| Crystal | Symmetry | Functional | Result |
|---|---|---|---|
| Fe5Al2 | R-3m | PET-OMat-S (machine-learned potential) | arithmetic mean of the Voigt and Reuss shear moduli 68.62 GPa; VRH Young's modulus 177.0 GPa; stiffness matrix element C11 279.8 GPa; stiffness matrix element C12 91.53 GPa; stiffness matrix element C13 51.91 GPa; stiffness matrix element C33 310.4 GPa |
| LaCoAs2 | P4/nmm | DFT (PBEsol) | bulk modulus B 97 GPa |